| crystal | symmetry | system | functional | remark | result |
|---|---|---|---|---|---|
| LuTeH | P-6m2 | - | PET-OMat-S (machine-learned potential) | - | shear modulus (Hill average) 60.14 GPa; Young's modulus (Hill average) 145.7 GPa; elastic constant C11 145.2 GPa; elastic constant C12 44.60 GPa; elastic constant C13 49.87 GPa; elastic constant C33 184.3 GPa |
| AlW3 | P4/mmm | - | HISS | without LO-TO splitting | highest zone-center phonon 364 cm⁻¹ |
| SnGeSi | P-3m1 | - | DFT-r2SCAN | - | lattice constant a 4.162 Å; lattice constant c 10.25 Å; density 4.738 g/cm³; mean distance to the nearest neighbour 2.464 Å |
| Li2AgPS4 | I-42m | - | DD-RSH-CAM | - | computed band gap 4.00 eV |
| ZrS2 | R-3m | - | r²SCAN+D3(BJ) | - | volume 22.9 Å³ per atom |
| Pd4InGaAl4 | C2/m | -1% uniaxial strain along [001] | SOGGA | - | density of states within about 0.2 eV of the Fermi level 0.252 states/eV per atom; energy relative to the unstrained cell 0.813 meV/atom; uniaxial stress, positive in tension -1.568 GPa |
| MgScZr2C | P4/mmm | - | DFT (LDA) | - | formation energy -0.38 eV per atom |
| PtNiCu2 | I4/mmm | - | DFT-HSE06 | doubtful | mean Fermi velocity 6.122 10⁵ m/s |
| W4Pd | Fmmm | - | DFT-PBEsol | - | lowest optical phonon at the zone centre (negative if imaginary) -66.89 cm⁻¹ |
| TiAlC2 | P4/mmm | - | BEEF-vdW | - | lowest optical phonon at the zone centre (negative if imaginary) 212.0 cm⁻¹ |
| Ti3Al3Si2C4 | P-3m1 | - | DFT-HSE06 | - | formation energy -0.37 eV per atom |
| NaNiO2 | P2_1/c | - | optB86b-vdW | doubtful: it includes the strain energy of another functional's geometry | formation energy -1.31 eV per atom |
| Al7P4As2Sb | R3m | at the lattice parameters of Ga7P4As2Sb | DFT-r2SCAN | - | mean distance to the nearest neighbour 2.398 Å; mean distance from the Al site to its 4 nearest neighbours 2.432 Å |
| Pd3PtGe4 | Pm | - | GAM | doubtful: it includes the strain energy of another functional's geometry | formation energy -0.31 eV per atom |
| MgZnO2 | Cmmm | (001) biaxial strain, ε∥ = +1%, ε⊥ = 0 | PBEsol+D3(BJ)+U | - | energy relative to the unstrained cell 1.384 meV/atom; mean in-plane stress, positive in tension 2.381 GPa |
| MgZrN2 | I41/amd | - | DFT-HSE06 | - | computed smallest direct gap 1.606 eV |